Within RPBE, a monoclinic Lu6Y6Ni2CuGa3Ge6(001) slab (P21/m, No. 11) is found to have a H adsorption energy (RPBE) of -0.56 eV, a RPBE adsorption energy of NH of -0.69 eV and a difference in adsorption energy (H minus NH) calculated with the RPBE functional of 0.13 eV. Within RPBE, a monoclinic CoBi3(010) slab (P21/c, No. 14) is found to have a H adsorption energy (RPBE) of 0.53 eV, a RPBE adsorption energy of CH3 of 1.42 eV and a difference in adsorption energy (H minus CH3) calculated with the RPBE functional of -0.88 eV. Within RPBE, a rhombohedral CuGeSbTe(0001) slab (R3m, No. 160) (slab: large) (remark: relaxed again to a volume 9% larger than its try's) is found to have a H adsorption energy (RPBE) of 0.61 eV, a RPBE adsorption energy of CO of -0.53 eV and a difference in adsorption energy (H minus CO) calculated with the RPBE functional of 1.13 eV. Within RPBE, a tetragonal URu2Si2(001) slab (I4/mmm, No. 139) is found to have a H adsorption energy (RPBE) of -0.21 eV.